We ran optB88-vdW on rev-vdW-DF2 geometries on an ordered monolayer of the sulfonic acid C4H10O3S (R-SO3H → RSO3* + ½ H2, R = butyl) on bare RuAl(110) (remark: not checked against measurements; r2SCAN+rVV10's magnetism here may be an artefact; a small difference, which magnifies errors) and found that its ΔE per added molecule (3.19 → 3.99 molecules/nm², ΔE < 0 favorable) is -2.1 eV.
When an ordered monolayer of the thiol C6H6S (R-SH → RS* + ½ H2, R = phenyl) on bare (110)-oriented niobium surface is calculated with BEEF-vdW on rev-vdW-DF2 geometries (remark: not checked against measurements; a small difference, which magnifies errors), the ΔE per added molecule (4.34 → 5.21 molecules/nm², ΔE < 0 favorable) is -0.5 eV.